Simulation summary

crystal & system & method & remark & zero-point-corrected log10 of the reverse reaction rate in s⁻¹ at 125 °C & zero-point-corrected log10 of the reverse reaction rate in s⁻¹ at 400 °C \\
\hline
an N vacancy near the interface of SiO2 on GaN(1-100) & 3.3 Å into the GaN from interface 1, total charge +1, reaction: the N vacancy + H2 → 2 H on its cations & r2SCAN + transition-state theory with a kT/h prefactor & one path at one site in one model; not checked against measurements & -1.5 & 4.6 \\
O monovacancy near the interface of Al$_2$O$_3$-capped, In-terminated InP(001) & 1.1 Å into the amorphous Al2O3 from interface 1, the upper cation-terminated (001) face of InP against Al2O3, total charge +1, reaction: H in the O vacancy → the vacancy + H on a nearby anion & HISS + transition-state theory with a kT/h prefactor & one path at one site in one model; the products have a lower arrangement; the end differs between HSE06 and r2SCAN; not checked against measurements & 8.4 & 10.5 \\